Calculated properties

| Formula | Theory | Remark | Result |
|---|---|---|---|
| reaction Ir(C2H4)2(Cp)* + H* → Ir(C2H4)2* + CpH* on Ir(211) | harmonic transition-state theory on rev-vdW-DF2 | this method missed its lab check on barriers; the path may rise further; a lower path, on which other bonds change too, may exist; only an estimate, as no saddle converged | 200 °C forward rate constant per site at unit coverages, log10(k/s⁻¹) 3.0; 300 °C forward rate constant per site at unit coverages, log10(k/s⁻¹) 4.8; 400 °C forward rate constant per site at unit coverages, log10(k/s⁻¹) 6.1; 300 °C reverse rate constant per site at unit coverages, log10(k/s⁻¹) -11.0 |
| fragmentation of adsorbed Ta(C₂H₅)(CH₃)₃Cl into Ta(CH₃)₃Cl and C₂H₅ adspecies on Al-terminated Al₃Ta(110) | harmonic transition-state theory on optB88-vdW//rev-vdW-DF2 | the same calculation in rev-vdW-DF2 missed its lab check on barriers | 200 °C forward rate constant, log10(k/s⁻¹) 9.0; 300 °C forward rate constant, log10(k/s⁻¹) 9.6; 400 °C forward rate constant, log10(k/s⁻¹) 10.1; 300 °C reverse rate constant per site at unit coverages, log10(k/s⁻¹) -0.8 |
| Ir(C₂H₅)F₅* → IrF₅* + C₂H₅* on Al/Ir-terminated IrAl(110) | harmonic transition-state theory on optB88-vdW//rev-vdW-DF2 | the same calculation in rev-vdW-DF2 missed its lab check on barriers; only an estimate, as no saddle converged | 200 °C forward rate constant, log10(k/s⁻¹) 6.8; 300 °C forward rate constant, log10(k/s⁻¹) 8.1; 400 °C forward rate constant, log10(k/s⁻¹) 9.0; 300 °C reverse rate constant per site at unit coverages, log10(k/s⁻¹) -1.8 |
| elementary step BHI* + * → BI* + H* on Mo(321) | harmonic transition-state theory on rev-vdW-DF2 | this method missed its lab check on barriers; a lower path, on which other bonds change too, may exist; further bonds break past the saddle | 200 °C forward rate constant, log10(k/s⁻¹) 6.1; 300 °C forward rate constant, log10(k/s⁻¹) 7.4; 400 °C forward rate constant, log10(k/s⁻¹) 8.3; 300 °C reverse rate constant per site at unit coverages, log10(k/s⁻¹) 6.2 |